[SOGGA11] B3 MgSe, +0.8% biaxial strain in the (001) plane (remark: doubtful: the cells may be in different spin or electronic states, so their differences needn't come from the stated change): volume = 28.2 Å³ per atom